Simulation summary

Task: estimate the EV93 result for tetragonal SnPb$_{4}$SSe$_{4}$ (#87) (remark: doubtful).
Answer: mean electronic relative permittivity 17.72 and long-wavelength refractive index (mean over directions) 4.209

Q: What does DFT-PBEsol give for CuAg2InTiSe4 (P-42m) (remark: doubtful)?
A: The mean electronic relative permittivity is 9.083 and the long-wavelength refractive index (mean over directions) is 3.014.

Task: estimate the DFT (LDA) result for trigonal ZnBeMgTe$_{3}$ (#156).
Answer: mean electronic relative permittivity 7.328 and long-wavelength refractive index (mean over directions) 2.707

Q: What does r2SCAN+D3(BJ)-ATM give for monoclinic Al$_{4}$Sc$_{3}$YN$_{8}$ (#8)?
A: The mean electronic relative permittivity is 7.123 and the long-wavelength refractive index (mean over directions) is 2.669.

Q: What does DFT-PBEsol give for rhombohedral BaB$_{2}$GeO$_{6}$ (#148)?
A: The mean electronic relative permittivity is 3.353 and the long-wavelength refractive index (mean over directions) is 1.831.

Q: What does DFT-PBEsol give for rhombohedral In$_{3}$ScSi$_{4}$O$_{14}$ (#166)?
A: The mean electronic relative permittivity is 4.276, the long-wavelength refractive index (mean over directions) is 2.068 and the birefringence (extraordinary less ordinary index) is -0.015.

Q: What does DFT-PBEsol give for tetragonal Lu$_{2}$SbPO$_{8}$ (#111)?
A: The mean electronic relative permittivity is 4.261, the long-wavelength refractive index (mean over directions) is 2.064 and the birefringence (extraordinary less ordinary index) is 0.022.

Task: estimate the r2SCAN+D3(BJ)-ATM result for monoclinic HfSc$_{2}$SiO$_{7}$ (#8).
Answer: mean electronic relative permittivity 3.561 and long-wavelength refractive index (mean over directions) 1.887

Q: What does DFT-PBEsol give for hexagonal Ga$_{4}$BaO$_{7}$ (#176)?
A: The mean electronic relative permittivity is 3.856, the long-wavelength refractive index (mean over directions) is 1.964 and the birefringence (extraordinary less ordinary index) is -0.008.

Q: What does GAM give for rhombohedral Zn$_{3}$MgGe$_{2}$O$_{8}$ (#166)?
A: The mean electronic relative permittivity is 3.903 and the long-wavelength refractive index (mean over directions) is 1.976.

Task: estimate the DFT-PBEsol result for tetragonal BiLuO$_{4}$ (#88) (remark: doubtful).
Answer: mean electronic relative permittivity 7.806 and long-wavelength refractive index (mean over directions) 2.794

Task: estimate the DFT-PBEsol result for Ca6SiGeN6 (R3) (remark: doubtful).
Answer: mean electronic relative permittivity 6.945 and long-wavelength refractive index (mean over directions) 2.635